DFT results

According to r2SCAN, AuRhS2 [R-3m] has a theoretical lowest direct bandgap of 1.38 eV and a theoretical band-gap energy (incl. SOC) of 0.89 eV. According to r2SCAN+rVV10, CsGeICl2 [Cm] has a theoretical lowest direct bandgap of 1.05 eV and a theoretical band-gap energy (incl. SOC) of 1.01 eV. According to HSE06, Cs2Cu3F8 [C2/m] has a theoretical lowest direct bandgap of 4.49 eV. According to HSE06, Cs2HgGeTe4 [I-42m] has a theoretical lowest direct bandgap of 1.61 eV, a theoretical band-gap energy (incl. SOC) of 0.91 eV and a theoretical direct gap E_g,dir with spin-orbit coupling included of 1.55 eV. According to HSE06, Au2TlP [I-42d] has a theoretical lowest direct bandgap of 1.04 eV, a theoretical band-gap energy (incl. SOC) of 0.34 eV and a theoretical direct gap E_g,dir with spin-orbit coupling included of 0.75 eV. According to HSE06, KTlPdBr4 [Pmmm] has a theoretical lowest direct bandgap of 2.06 eV, a theoretical band-gap energy (incl. SOC) of 1.99 eV and a theoretical direct gap E_g,dir with spin-orbit coupling included of 2.04 eV. According to HSE06, Li3MnNbO6 [C2] has a theoretical lowest direct bandgap of 3.95 eV. At the HSE06 level, Cs2Cu2Sb2Se5 [P-1] shows a theoretical lowest direct bandgap of 1.68 eV, a theoretical band-gap energy (incl. SOC) of 1.60 eV and a theoretical direct gap E_g,dir with spin-orbit coupling included of 1.65 eV.